Simulation summary

PtNi2Cu5 in I4/mmm, (100) surface, 9.0 Å film by HISS => workfunction 4.9 eV
Y4RuIr2 in R-3m, rhombohedral, (10-11)-oriented surface, 8.1 Å film by HSEsol => workfunction 2.7 eV
Ba3Au4, (010) film, about 12 Å thick, with Cu for the outermost Au by r2SCAN meta-GGA => workfunction 2.5 eV
Cu2SiSe4 in I-42m, tetragonal, (101)-oriented surface, 18.9 Å film by r2SCAN+SOC => workfunction 5.7 eV